Computed values

an O vacancy in amorphous InGaZnO4 (cooled at 3 K/ps), 168-atom sample no. 5 by HSE06 hybrid DFT (remark: a learned potential made the glass; not checked against measurements) -> long-range migration barrier from the lowest-energy site, charge state +2 1.59 eV